DFT results

monoclinic CoGeO3 by r²SCAN+U (remark: the crystal is unstable) => ΔE for O2 release 5.23 eV per molecule
Ba2CoSbO6 (No. 12) by r²SCAN+U => ΔE for O2 release 2.95 eV per molecule, first-stage gravimetric O2 release capacity 1.0 %
Tl2W3O12 (No. 60) by r²SCAN+U (remark: the crystal is unstable) => ΔE for O2 release -1.03 eV per molecule
Cs2CrO4 (Pnma), species: O2 by r²SCAN+U => ΔE for O2 release 5.24 eV per molecule, first-stage gravimetric O2 release capacity 3.5 %